Ba-Ag-Al compound BaAg4Al6 (P-6m2, no. 187) by PBEsol → phonon-limited resistivity along the most conductive direction at 300 K 11.09 μΩ cm, maximum-to-minimum directional resistivity ratio 2.22, phonon-limited electrical resistivity at 77 K from the Ziman formula 2.74 μΩ cm, phonon-limited TCR at 300 K 0.366 % per K, Drude transport lifetime τtr at T = 300 K 14.5 fs, unscreened plasma energy ħω_p calculated with the PBEsol functional 4.39 eV
strontium lanthanum telluride (SrLaTe2) (R-3m, no. 166), wavelength: 1064, thickness: 10 by PBEsol → a* -4, b* color value (+ yellow, − blue) -15, CIE 1976 a,b chroma 15, solar absorption efficiency of a flat surface 67 %, luminous transmittance in daylight (10 nm film) 77 %, width of the photon-energy interval showing hyperbolic behaviour 0.00 eV